First-principles data

We ran DFT-r2SCAN on LiWO3 in R3c and found that its bulk modulus B0 is 143 GPa. When Mn9Pt2B8 in No. 71 is calculated with DFT-r2SCAN, the bulk modulus B0 is 209 GPa. We ran DFT-r2SCAN on Sr3Nb4O12 in No. 62 and found that its bulk modulus B0 is 137 GPa. When RbMgF3 in No. 63 is calculated with r2SCAN+rVV10, the bulk modulus B0 is 59 GPa. When La2PdGe6 in No. 64 is calculated with DFT-r2SCAN, the bulk modulus B0 is 87 GPa. We ran r2SCAN+rVV10 on Cu2ThTe3 in No. 63 and found that its bulk modulus B0 is 74 GPa. We ran DFT-r2SCAN on LuSn2NbO6 in No. 146 and found that its bulk modulus B0 is 29 GPa. When Ti3Ge2N2 in No. 194 is calculated with DFT-r2SCAN, the bulk modulus B0 is 181 GPa. When Hf3Pd2Te in I4/mmm is calculated with DFT-r2SCAN, the bulk modulus B0 is 30 GPa. When IrPO4 in No. 63 is calculated with DFT-r2SCAN, the bulk modulus B0 is 149 GPa. When Sc2Ti2N3 in No. 166 is calculated with DFT-r2SCAN, the bulk modulus B0 is 200 GPa. We ran DFT-r2SCAN on Cs3W2N5 in No. 164 and found that its bulk modulus B0 is 44 GPa. When LiMgScTeO6 in No. 1 is calculated with DFT-r2SCAN, the bulk modulus B0 is 122 GPa. When Rb2Sn2O3 in R-3m is calculated with r2SCAN+rVV10, the bulk modulus B0 is 33 GPa. When Mg3Ni7B2 in No. 166 is calculated with DFT-r2SCAN, the bulk modulus B0 is 146 GPa. When Nd28C2O41 in No. 2 is calculated with DFT-r2SCAN, the bulk modulus B0 is 128 GPa.